First-principles data

F_O in amorphous In-Ga-Zn-O (In:Ga:Zn = 2:1:3), in place of an O atom that was bonded to two Zn (1.98, 2.08 Å) and two In (2.17, 2.22 Å) by HSE06 (relaxed in HSE06) (remark: a learned potential made the glass; not checked against measurements; one site in one model) => O vacancy filling energy relative to ½F₂ (q = 0 empty, q = +1 filled, EF at the CBM, negative if exothermic) -4.98 eV, O vacancy filling energy relative to ½F₂ (q = +2 empty, q = +1 filled, EF at the CBM, negative if exothermic) -4.70 eV
F on O's site in amorphous In-Ga-Zn oxide (In:Ga:Zn = 5:1:6), at an O site originally bonded to Ga at 1.84 Å, In at 2.06 Å, In at 2.16 Å by HSE06 (remark: a learned potential made the glass; not checked against measurements; one site in one model; includes a lasting rearrangement of the glass) => O vacancy filling energy relative to ½F₂ (q = 0 empty, q = +1 filled, EF at the CBM, negative if exothermic) -3.53 eV, O vacancy filling energy relative to ½F₂ (q = +2 empty, q = +1 filled, EF at the CBM, negative if exothermic) -4.25 eV
low-density amorphous InGaZnO₄ (4.75 g/cm³) with one O atom replaced by F, threefold O site in the pristine host, with Ga at 1.82 Å and In at 2.06 and 2.11 Å by r²SCAN (remark: a learned potential made the glass; not checked against measurements; one site in one model) => O vacancy filling energy relative to ½F₂ (q = 0 empty, q = +1 filled, EF at the CBM, negative if exothermic) -4.26 eV, O vacancy filling energy relative to ½F₂ (q = +2 empty, q = +1 filled, EF at the CBM, negative if exothermic) -4.46 eV
Cl_O defect in a-In-Zn-O (In/Zn = 1/1), where the removed O had bonds to Zn (1.96 and 2.22 Å) and In (2.09 and 2.14 Å) by HSE06 (relaxed in HSE06) (remark: a learned potential made the glass; not checked against measurements; one site in one model) => O vacancy filling energy relative to ½Cl₂ (q = 0 empty, q = +1 filled, EF at the CBM, negative if exothermic) -2.26 eV, O vacancy filling energy relative to ½Cl₂ (q = +2 empty, q = +1 filled, EF at the CBM, negative if exothermic) -1.60 eV
N on O's site in amorphous In-Ga-Zn oxide (In:Ga:Zn = 3:2:1), at an O site originally bonded to Ga at 1.85 Å, Ga at 1.88 Å, In at 2.20 Å by HSE06 (relaxed in HSE06) (remark: a learned potential made the glass; not checked against measurements, and a related check on crystals missed; one site in one model) => O vacancy filling energy relative to ½N₂ (q = 0 empty, q = -1 filled, EF at the CBM, negative if exothermic) 0.09 eV, O vacancy filling energy relative to ½N₂ (q = +2 empty, q = -1 filled, EF at the CBM, negative if exothermic) 0.73 eV
N_O defect in a-Ga-Zn-O (Ga/Zn = 2/1), O site, d(Ga–O) = 1.83, 1.94 Å and d(Zn–O) = 2.09 Å in the defect-free cell by DD-PBE0 (remark: a learned potential made the glass; not checked against measurements, and a related check on crystals missed; one site in one model) => O vacancy filling energy relative to ½N₂ (q = 0 empty, q = -1 filled, EF at the CBM, negative if exothermic) -0.80 eV, O vacancy filling energy relative to ½N₂ (q = +2 empty, q = -1 filled, EF at the CBM, negative if exothermic) -3.29 eV
F_O in amorphous In-Ga-Zn-O (In:Ga:Zn = 2:3:1), host O site with Ga/Zn/Zn/In neighbours originally at 1.91/1.95/1.98/2.20 Å by HSE06 (relaxed in HSE06) (remark: a learned potential made the glass; not checked against measurements; one site in one model; a lower form of another sort isn't counted) => O vacancy filling energy relative to ½F₂ (q = 0 empty, q = +1 filled, EF at the CBM, negative if exothermic) -3.31 eV, O vacancy filling energy relative to ½F₂ (q = +2 empty, q = +1 filled, EF at the CBM, negative if exothermic) -4.38 eV
Cl_O defect in a-In-Ga-O (In/Ga = 1/1), in place of an O atom that was bonded to two Ga (1.98, 2.04 Å) and two In (2.16, 2.54 Å) by DD-PBE0 (remark: a learned potential made the glass; not checked against measurements; one site in one model) => O vacancy filling energy relative to ½Cl₂ (q = 0 empty, q = +1 filled, EF at the CBM, negative if exothermic) -2.10 eV, O vacancy filling energy relative to ½Cl₂ (q = +2 empty, q = +1 filled, EF at the CBM, negative if exothermic) -3.02 eV